Calculated properties

GGA-PBEsol predicts that a B substitutional on Ga in GaAs (gallium arsenide) (neutral) has a B–As interatomic distance (4 closest As neighbours) of 2.17 Å and a harmonic boron–arsenic stretch constant for the 4 closest arsenic atoms of 4.5 eV/Å².